Computed values

Task: estimate the DFT-r2SCAN result for CrMnSi4 [P2, No. 3].
Answer: site magnetic moment (max.) 1.41 μB, saturation magnetic polarisation Js 0.17 T and FM stabilisation energy against the most favourable competing order 3.7 meV per magnetic atom

Task: estimate the DFT-HSE06 result for Li3ScTa2Ir3Ga2As [Imm2, No. 44].
Answer: computed Eg 1.6 eV

Task: estimate the DFT-r2SCAN result for GeSiAs2 [P2/m, No. 10].
Answer: effective electron mass mn* in the direction of lowest mass 0.35 m_e, effective electron mass mn* in the direction of largest mass 1.99 m_e, energy of the next band above the CBM at the same k-point, relative to the CBM 0.44 eV, closest approach in energy of the next band to the lowest conduction band in the vicinity of the CBM 0.31 eV, abs(Ec↑ − Ec↓) 0.00 eV and hole effective mass in the lightest direction 0.32 m_e

Task: estimate the r2SCAN+rVV10 with the gap of HSE06, with independent particles result for HgCdAs2P2 [Pc, No. 7].
Answer: film k at 365 nm 1.72 and film n at 365 nm 3.46

Q: What does r2SCAN+rVV10 give for TlYTe4 [P4/mcc, No. 124]?
A: The shear modulus G is 24 GPa and the Young's modulus E is 59 GPa.

Task: estimate the PBEsol with the coupling to phonons result for Tc9Ni [Amm2, No. 38].
Answer: linear specific heat coefficient 47.16 mJ/(mol K²)

Task: estimate the vdW-DF-cx result for bismuth(III) telluride [R-3m, No. 166].
Answer: volume per atom 34 A^3/atom

Task: estimate the G0W0 from r2SCAN result for HfI [P4/nmm] (start: r²SCAN).
Answer: G0W0 electron lifetime at 2 eV 2.8 fs, mean free path for inelastic scattering of 2 eV electrons at the G0W0 level 1.0 nm, quasihole lifetime at 2 eV from one-shot GW 3.5 fs, hole IMFP at 2 eV (G0W0) 1.0 nm and mean free path for inelastic scattering of 5 eV electrons at the G0W0 level 0.4 nm

Task: estimate the r2SCAN+rVV10 result for Ba2Nd7P6 [C2/m, No. 12].
Answer: density 5.25 g/cm3, decomposition energy ΔEd (compound minus competing phases) 24 meV atom⁻¹ and D(EF) 0.37 per eV per atom

Task: estimate the DFT-r2SCAN result for HZO [P-4m2, No. 115] (remark: the crystal is unstable).
Answer: −ΔE_rxn with Si(s) 0.13 eV per Si atom

Task: estimate the DFT-r2SCAN result for Zr5Si3B [P6_3/mcm, No. 193].
Answer: volume per atom 18 A^3/atom

Task: estimate the strained cells' stresses (r2SCAN) result for Zn2Sb3As [P4_1, No. 76] (temperature: 900, bands: hse06, carriers: electrons, doping: 19).
Answer: longitudinal modulus M passed to AMSET 83 GPa

Q: What does DFT-r2SCAN give for sulvanite-type copper vanadium telluride?
A: The volume per atom is 26 A^3/atom.

Task: estimate the DFT-r2SCAN result for the (11-22) facet of rhenium monosilicide [P-6m2, No. 187].
Answer: surface energy γ 2.6 J/m²

Q: What does DFT-r2SCAN give for AlMo3O8 [P-1, No. 2]?
A: The net spin moment is 0.0 μB per atom.

Q: What does r2SCAN+rVV10 give for the (130) surface of Tl2PdAs4Se6S2 [Cm]?
A: The surface energy γ is 0.3 J/m².